{"formula": "orthorhombic GeSe", "case": "2D sheet, 1 layer", "xc": "rev-vdW-DF2", "remark": "doubtful", "reciprocal of the direction-averaged inverse hole effective mass [mₑ]": 0.201}
{"formula": "(11-20)-oriented AlB2-type ThAl2 surface", "case": "11.0 Å film", "xc": "BLYP", "work function φ [eV]": 3.68}
{"formula": "ThRu2Ge2", "sg": "I4/mmm, no. 139", "xc": "r2SCAN meta-GGA", "cell length a [angstrom]": 4.287, "cell length c [angstrom]": 9.920}
{"formula": "ordered TiGe0.5Si1.5", "sg": "C222_1, no. 20", "case": "arsenic incorporated on the germanium sublattice (As_Ge), 1 in 4", "xc": "RPBE", "N(E) within ~0.4 eV of EF [states/eV per atom]": 0.321}
{"formula": "(110)-oriented thortveitite-type Mg2As2O7 surface", "case": "5.2 Å film", "xc": "DFT (PBE)", "electron affinity (EA) [eV]": 4.52}
{"formula": "In2Ga2P3As", "sg": "Cmm2", "xc": "PBE+D3(BJ)-ATM", "average volume per atom [A^3/atom]": 23.5}
{"formula": "HfTaC2", "sg": "P4/mmm, no. 123", "xc": "DFT (PBEsol)", "average volume per atom [A^3/atom]": 11.5}
{"formula": "Bi3SbSeTe5", "sg": "Cm, no. 8", "xc": "r2SCAN+rVV10", "ΔEf [eV atom⁻¹]": -0.25}